Simulation summary

TiO2(B) (space group C2/m), +1.5% biaxial strain in the (001) plane; GLLB-SC; computed VBM–CBM gap 5.0 eV [observed: TiO2 (TiO2 (B), C2/m): band gap = 3.0 eV (n-type)]
monoclinic Pb6SSe5 (space group C2/m), external pressure of 1 GPa; SevenNet-l3i5 (machine-learned potential); cell volume per atom 29 A^3/atom
hexagonal Al3C6Zr4 (space group P63/mmc), shear strain of +1.2% between the [0001] and [11-20] directions; DFT-PBEsol; near-Fermi-level density of states (DOS, window half-width ≈ 0.4 eV) 0.097 states/eV per atom; strain-induced change in total energy 0.968 meV/atom; τ 2.134 GPa
hexagonal AlBa3O7P (space group P63mc); DFT-PBE; E_form -2.8 eV per atom